First-principles data

Q: What does r2SCAN+rVV10 give for Cl-covered Ni(111) at a coverage of 14.4 Cl atoms/nm², starting from the clean surface (0.62 nm² slab cell) (remark: a rebuilt layer, which a real surface needn't reach; from a provisional projection; its electronic state is in doubt)?
A: The average Cl-Ni ICOHP for added Cl bonded to 3 Ni (at least one of them more than 0.6 Å above the Cl) is -1.57 eV and the average Cl-Ni bond order (ICOBI) for added Cl bonded to 3 Ni (at least one of them more than 0.6 Å above the Cl) is 0.23.